Formula & Space group & Case & Theory & Remark & Result & measured \\
\hline
ScZnAlC$_{2}$ & No. 115 & at a pressure of 8 GPa & MACE-MPA-0 (machine-learned potential) & without LO-TO splitting & highest phonon wavenumber at q = 0 (without LO–TO splitting) 601 cm⁻¹ & - \\
Al$_{3}$SbP$_{2}$As$_{2}$ & No. 42 & - & DFT-PBE & without LO-TO splitting & highest phonon wavenumber at q = 0 (without LO–TO splitting) 422 cm⁻¹ & - \\
L12 MnPt$_{3}$ & - & - & PET-OMat-S (machine-learned potential) & - & B$_{0}$ 189 GPa & - \\
Au$_{5}$Sb & No. 155 & under biaxial strain of -1.6% in the (0001) plane & DFT-PBEsol & doubtful & strain energy 3.082 meV/atom & - \\
CoPdCu & P-3m1 & +0.75% biaxial strain in the (0001) plane & EAM (force field) & - & strain energy 1.198 meV/atom; mean in-plane stress σ$_{∥}$ (positive = tensile) 1.961 GPa & - \\
Sc$_{2}$InN$_{3}$ & No. 139 & - & revPBE & doubtful: it includes the strain energy of another functional's geometry & formation energy -0.98 eV/atom & - \\
AgBiPCl & - & sheet, -1% biaxial strain in its plane & DFT-PBEsol & - & lowest ω$_{opt}$(Γ) (< 0 if imaginary) 45.49 cm⁻¹ & - \\
AgSn$_{2}$ & No. 225 & - & DFT (LDA) & doubtful & N(E) within ~0.2 eV of E$_{F}$ 0.518 states/eV per atom; average v$_{F}$ 10.36 10⁵ m/s & - \\
Ba$_{3}$Ga$_{3}$Si$_{2}$VO$_{14}$ & No. 150 & - & DFT-PBEsol & - & mass density 5.030 g/cc; mean nearest-neighbor separation 1.847 Å; a 8.442 Å; c-axis length 5.093 Å; average V-site bond length (6 nearest neighbors) 1.879 Å & - \\
D022-TiGa$_{3}$ & - & [110] axis strained uniaxially by -3% & DFT-PBE & - & mean transverse normal strain 0.421 % & - \\
Pt$_{4}$SiGe & No. 187 & - & DFT-PBE & - & N(E) within ~0.2 eV of E$_{F}$ 0.447 states/eV per atom & - \\
Ni6PbO8 & I4/m & - & DFT (r2SCAN) & - & net magnetization 0.00 μB per atom & - \\
NbTi$_{3}$O$_{8}$ & No. 8 & - & DFT-PBEsol & - & formation energy -2.99 eV/atom & - \\
Ho$_{2}$Fe$_{5}$SiC$_{2}$ & No. 127 & - & DFT-PBE & - & formation energy -0.11 eV/atom & - \\
WMo$_{2}$VS$_{8}$ & No. 156 & - & PBE+D3(BJ) & - & net magnetization 0.06 μB per atom & - \\
ZrHfN$_{2}$ & No. 187 & at the lattice parameters of ZrTiN$_{2}$ & LDA (VWN) & - & calculated energy band gap 0.00 eV & - \\
ZrTiO$_{4}$ & No. 141 & - & DFT-PBEsol & - & mass density 4.605 g/cc; mean nearest-neighbor separation 1.850 Å; a 6.791 Å; c-axis length 6.352 Å; average Zr-site bond length (8 nearest neighbors) 2.232 Å & ZrTiO4 (orthorhombic, Pbcn): density = 5.06 g/cm³ \\
Ga$_{4}$Al$_{2}$SbPAs$_{4}$ & No. 5 & under biaxial strain of -1% in the (001) plane & DFT-PBEsol & - & a 5.655 Å; cell parameter along the b axis 16.91 Å; c-axis length 5.768 Å; mass density 4.729 g/cc; mean nearest-neighbor separation 2.436 Å; minimum first-shell distance around Ga 2.392 Å & - \\
Na2PdC2 & P-3m1 & +1% biaxial strain in the (0001) plane & DFT-PBEsol & - & strain energy 0.643 meV/atom; mean in-plane stress σ$_{∥}$ (positive = tensile) 0.633 GPa & - \\
In3PAs2 & P3m1 & - & MACE-MPA-0 (machine-learned potential) & - & lowest ω$_{opt}$(Γ) (< 0 if imaginary) 41.45 cm⁻¹ & - \\
In$_{2}$SbBr & No. 187 & at a pressure of 2 GPa & PBE+D4 & - & calculated energy band gap 0.00 eV & - \\
Li$_{2}$TaNbO$_{6}$ & No. 148 & [1$\bar{1}$00] axis strained uniaxially by +1% & PW91 & - & strain energy 0.718 meV/atom; axial stress under uniaxial loading (tensile positive) 2.094 GPa & - \\
Au$_{2}$CuInBi & No. 156 & - & PET-OMAD-S (machine-learned potential) & - & formation energy -0.01 eV/atom & - \\
GaSc2AlB2N6 & Cm & -2% uniaxial strain along [100] & DFT-PBE & - & strain energy 2.321 meV/atom; axial stress under uniaxial loading (tensile positive) -3.346 GPa & - \\
CuAlTi2O6 & P4/mmm & - & DFT (LDA) & - & average volume per atom 10.5 Å³/atom & - \\
Fe3Rh3AsP2 & Pm & +2.25% uniaxial strain along [010] & MACE-MPA-0 (machine-learned potential) & - & strain energy 2.418 meV/atom; axial stress under uniaxial loading (tensile positive) 2.720 GPa & - \\
HgCdSe$_{2}$ & No. 156 & [1$\bar{1}$00]–[0001] shear strain: +3% & PET-OMAD-S+D3(BJ) (machine-learned potential) & - & lowest ω$_{opt}$(Γ) (< 0 if imaginary) 18.75 cm⁻¹ & - \\
NbMnB$_{2}$ & No. 38 & ferromagnetic & PW91 & - & calculated energy band gap 0.00 eV & - \\
W$_{4}$CS & No. 119 & - & AM05 & - & N(E) within ~0.2 eV of E$_{F}$ 0.589 states/eV per atom & - \\
HfVSiGe & No. 25 & at the lattice parameters of TiVSiGe & BLYP & - & calculated energy band gap 0.00 eV & - \\
YBi$_{2}$Pb & No. 123 & - & PET-OMat-S (machine-learned potential) & - & elastic stiffness constant C$_{44}$ 18.20 GPa; Poisson's ratio ν$_{H}$ in the Hill approximation 0.375; polycrystalline longitudinal sound velocity 2.581 km/s; polycrystalline shear wave velocity 1.155 km/s; elastic Debye temperature θ$_{D}$ 124.3 K & - \\
WTeSe & - & sheet, on the lattice of WTeS & hybrid DFT (HSE06) & - & E$_{vac}$ − E$_{VBM}$ 5.06 eV & - \\